Computed values

DFT (PBE) run on strontium subnitride (space group R3̄m, #166), +1% [0001] uniaxial strain, lateral dimensions fixed finished: near-Fermi-level density of states (DOS, window half-width ≈ 0.2 eV) = 0.320 states/eV per atom, average band velocity magnitude at E_F = 4.672 10⁵ m/s, strain energy = 0.392 meV per atom, tension-positive uniaxial stress = 0.413 GPa
DFT (r2SCAN) run on Cu₂HfVO₄ (space group P4/mmm, #123), 16 GPa finished: near-Fermi-level density of states (DOS, window half-width ≈ 0.2 eV) = 0.250 states/eV per atom, spin polarization near the Fermi level = 14.10 %, maximum local spin moment = 2.343 μ_B